Simulation summary

orthorhombic ordered Cd$_{0.5}$Zn$_{0.5}$O (Pmn2$_{1}$) by DFT (r2SCAN) -> mean atomic volume 13.7 A^3/atom
Ru3OsGa4Al4 (P3212) by Meep, on r2SCAN with the gap of HSE06 -> extinction ratio of the wire grid at 365 nm 52.6 dB, optical transmission through the wire-grid polarizer (WGP) at 365 nm 57 %
rhombohedral LiIn$_{2}$Al$_{3}$S$_{8}$ (R3m) by r2SCAN+rVV10 -> compression modulus 77 GPa
Mn(BF4)F (C2/c) by r2SCAN+U -> magnetic moment per atom 0.00 μB per atom
monoclinic aluminum orthoborate (AlBO$_{3}$) (P2$_{1}$/c) by r2SCANh -> calculated bandgap 8.25 eV
orthorhombic CaPt$_{3}$O$_{6}$ (Immm) by r2SCAN, quasi-harmonic to first order -> average linear CTE at 300 K (r2SCAN) 7.4 ppm/K, linear thermal expansivity α averaged from 300 K to 1000 K using the r2SCAN meta-GGA 9.4 ppm/K, Grüneisen γ (300 K, r²SCAN) 1.56, constant-volume thermal pressure coefficient at 300 K from the r2SCAN functional 4.35 MPa/K
InGaN2 (I-42d), temperature: 300, bands: hse06, carriers: holes, doping: 19 by perturbation theory (r2SCAN) -> high-frequency dielectric constant used as input to AMSET 6.9
tetragonal CsZnP (I4/mmm) by hybrid DFT (HSE06) -> formation energy per atom -0.41 eV per atom
monoclinic Zn$_{10}$Ni$_{3}$O$_{16}$ (C2/m), temperature: 300 by DFT (r2SCAN) -> r2SCAN Boltzmann-transport lattice thermal conductivity κ$_{l}$ along the best-conducting direction at 300 K 2.95 W m-1 K-1, isotropic average of the lattice thermal conductivity tensor at 300 K without isotopic disorder (phonon Boltzmann equation, r2SCAN meta-GGA) 2.30 W m-1 K-1, 4ph scattering rate Γ$_{4ph}$ normalised by the total rate for heat-carrying modes at 300 K (BTE with r2SCAN force constants) 18.6 %, κ-weighted median phonon MFP (r2SCAN, BTE, 300 K) 22.6 nm, phononic thermal conductivity κ$_{ph}$ parallel to the crystallographic a axis at 300 K from the BTE at the r2SCAN level 2.80 W m-1 K-1, lattice thermal conductivity along the b axis at 300 K (BTE, r2SCAN) 2.13 W m-1 K-1
rhombohedral Y$_{2}$GeI$_{2}$ (R-3m), temperature: 300 by Boltzmann equation in r2SCAN+D4 -> direction-averaged lattice contribution to the thermal conductivity at 300 K from Boltzmann transport theory at the r2SCAN level 4.83 W m-1 K-1, 300 K lattice thermal conductivity (LTC) in the lowest-κ direction from r2SCAN Boltzmann transport calculations 0.69 W m-1 K-1, max-to-min anisotropy ratio of the phonon thermal conductivity at 300 K from r²SCAN BTE calculations 9.99, mean ratio of phonon line width to phonon frequency at 300 K (DFT-BTE, r2SCAN) 1.08 %, off-diagonal share of the lattice thermal conductivity at 300 K from r2SCAN Boltzmann transport 1.40 %
tetragonal Cu$_{3}$Be (P4/mmm) by DFT (r2SCAN) -> formation energy per atom -0.05 eV per atom
hexagonal Ru$_{2}$B$_{3}$ (P6$_{3}$/mmc), spin-orbit: if heavy by DFT (r2SCAN) -> ω$_{log}$ 36.7 meV, λ⟨ω²⟩ (r2SCAN, with any SOC correction) 302 meV²
(001) orthorhombic CaLaAgSe$_{2}$S surface (Cmcm) by DFT (r2SCAN) -> specific surface energy 0.60 J m⁻²
monoclinic La$_{2}$Gd$_{2}$Cu$_{2}$ZrTiO$_{12}$ (P2$_{1}$) by r2SCAN+U -> D$_{calc}$ 6.98 g/cc
trigonal AlSi$_{3}$C$_{3}$N (P3m1) by PBE0 -> mean atomic volume 10.3 A^3/atom
(100) half-Heusler ScNiBi surface, spin polarization neglected by DFT (r2SCAN) -> specific surface energy 1.33 J m⁻²
monoclinic Mo$_{3}$Si$_{4}$As$_{4}$Se$_{2}$S$_{6}$ (Cm) by DFT (r2SCAN) -> compression modulus 29 GPa
cubic Dy$_{11}$Mn$_{12}$C$_{18}$ (I-43m) by DFT (r2SCAN) -> mean atomic volume 12.9 A^3/atom
HfO2 (Pbcn) by hybrid DFT (HSE06) -> calculated bandgap 6.40 eV [experimental value: HfO2 (phase not stated): band gap = 5.68 eV]
tetragonal ScNb$_{3}$O (P4/mmm) by DFT (PBEsol) -> compression modulus 174 GPa
rhombohedral Pb$_{4}$Zr$_{3}$GeO$_{12}$ (R3m) by hybrid DFT (HSE06) -> calculated energy gap including spin-orbit interaction 3.77 eV, D$_{calc}$ 8.29 g/cc, E$_{hull}$ (compound itself excluded from the hull) 78 meV per atom
(20-21) hexagonal diamond silicon surface by DFT (r2SCAN) -> specific surface energy 1.43 J m⁻² [experimental value: Si (Fd-3m): surface energy = 1.24 J/m² (single crystal, solid-vapour)]
trigonal Ti$_{2}$VN$_{3}$ (P-3m1) by DFT (r2SCAN) -> formation energy per atom -1.72 eV per atom
monoclinic CaCuOI$_{2}$ (C2/m), spin polarization neglected by r2SCAN+rVV10 -> mean atomic volume 25.3 A^3/atom
tetragonal ordered In$_{0.25}$Al$_{0.75}$As (I-42m) by r2SCAN+rVV10 -> magnetic moment per atom 0.00 μB per atom
HgH2PO4 (P21/c) by r2SCAN+rVV10 -> shear elastic modulus 12 GPa, modulus of elasticity 32 GPa
hexagonal SrC$_{6}$H (P-6m2) by DFT (r2SCAN) -> magnetic moment per atom 0.00 μB per atom
ScMoC2 (P63/mmc) by isotropic Eliashberg theory in PBEsol -> isotropic Eliashberg T$_{c}$ 40.7 K
orthorhombic ScAsTe$_{3}$ (Pnma), temperature: 600, bands: hse06, carriers: holes, doping: 19 by r2SCAN's bands fitted to HSE06's (with spin-orbit coupling) -> SOC-included HSE06 gap of the input bands 0.61 eV
rhombohedral Cu$_{6}$SnO$_{3}$ (R-3) by DFT (r2SCAN) -> formation energy per atom -0.57 eV per atom
(010) monoclinic CdAlSiAs$_{3}$ surface (Cc) by DFT (r2SCAN) -> IP 5.47 eV
cubic ScIn$_{6}$S$_{8}$ (Fm-3m) by DFT (r2SCAN) -> D$_{calc}$ 4.86 g/cc, E$_{hull}$ (compound itself excluded from the hull) 117 meV per atom, E$_{coh}$ 3.64 eV per atom, D(E$_{F}$) 0.35 per eV per atom